First-principles data

r²SCAN predicts that a (111̄)-oriented In₃AsS₃ surface (Cm) has a surface energy γ of 0.44 J/m2. r²SCAN predicts that a (110)-oriented Ge₂SiO₆ surface (Ibam) has a surface energy γ of 0.96 J/m2. r²SCAN predicts that a (100)-oriented Tl₂PbZrSe₄ surface (C2/c) has a surface energy γ of 0.19 J/m2. r²SCAN gives the (210) surface of WGe2 (Pnma) a surface energy γ of 1.94 J/m2.